Simulation summary

gallium antimonide (110) covered by LaPt2(110)
functional: r²SCAN+rVV10
remark: this method failed a lab check: work of separation
work of separation W_sep: 1.84 J m⁻²

Mg(OH)2 on WS2
functional: r²SCAN+rVV10 with HSE06 band edges
conduction band offset Ec(top layer) − Ec(bottom layer): 2.83 eV